1. Fm-3m HfO2(111), distorted by relaxation, on P63/mmc Ru(0001): r²SCAN+rVV10 (remark: an idealized interface; this method failed its lab check) inverse interface capacitance 1/Ci (ions frozen) -1.2 m²/F, excess equivalent oxide thickness Δteq at fixed ionic positions -0.4 Å
2. ZnGa2O4 (100) on an Ir (100) substrate: r²SCAN+rVV10 (remark: an idealized interface; this method failed its lab check) inverse interface capacitance 1/Ci (ions frozen) -0.9 m²/F, excess equivalent oxide thickness Δteq at fixed ionic positions -0.3 Å
3. LaScO3 (100) on a 1L WSe2 substrate: r²SCAN+rVV10 (remark: an idealized interface; this method failed its lab check) inverse interface capacitance 1/Ci (ions frozen) 6.4 m²/F, excess equivalent oxide thickness Δteq at fixed ionic positions 2.2 Å
4. LaOBr (001) on a 1L MoSe2 substrate: r²SCAN+rVV10 (remark: an idealized interface; this method failed its lab check) inverse interface capacitance 1/Ci (ions frozen) 12.6 m²/F, excess equivalent oxide thickness Δteq at fixed ionic positions 4.4 Å
5. SiO2 (001) (I-42d) (distorted by relaxation) on a body-centered cubic W (100) substrate: r²SCAN+rVV10 (remark: carriers leaked into the film; an idealized interface; this method failed its lab check) inverse interface capacitance 1/Ci (ions frozen) -2.8 m²/F, excess equivalent oxide thickness Δteq at fixed ionic positions -1.0 Å
6. Pnma CaZrO3(010) on monolayer WSe2: r²SCAN+rVV10 (remark: an idealized interface; this method failed its lab check) inverse interface capacitance 1/Ci (ions frozen) 6.2 m²/F, excess equivalent oxide thickness Δteq at fixed ionic positions 2.1 Å
7. Pnma SrZrO3(001) on Im-3m Ta(110): r²SCAN+rVV10 (remark: an idealized interface; this method failed its lab check) inverse interface capacitance 1/Ci (ions frozen) -2.6 m²/F, excess equivalent oxide thickness Δteq at fixed ionic positions -0.9 Å
8. P21/c HfO2(10-1) on Fm-3m Pt(100): r²SCAN+rVV10 (remark: an idealized interface; this method failed its lab check) inverse interface capacitance 1/Ci (ions frozen) 0.8 m²/F, excess equivalent oxide thickness Δteq at fixed ionic positions 0.3 Å
9. LaOF (101) on a 1L MoTe2 substrate: r²SCAN+rVV10 (remark: an idealized interface; this method failed its lab check) inverse interface capacitance 1/Ci (ions frozen) 7.7 m²/F, excess equivalent oxide thickness Δteq at fixed ionic positions 2.6 Å
10. Pnma LaLuO3(100) on Fm-3m Pd(100): r²SCAN+rVV10 (remark: an idealized interface; this method failed its lab check) inverse interface capacitance 1/Ci (ions frozen) -0.7 m²/F, excess equivalent oxide thickness Δteq at fixed ionic positions -0.2 Å
11. P42/mnm MgF2(101) on Fm-3m Ir(111): r²SCAN+rVV10 (remark: an idealized interface; this method failed its lab check) inverse interface capacitance 1/Ci (ions frozen) 0.1 m²/F, excess equivalent oxide thickness Δteq at fixed ionic positions 0.0 Å
12. Y2SiO5 (11-1) on a Pt (111) substrate, which rearranged: r²SCAN+rVV10 (remark: an idealized interface; this method failed its lab check) inverse interface capacitance 1/Ci (ions frozen) 1.0 m²/F, excess equivalent oxide thickness Δteq at fixed ionic positions 0.3 Å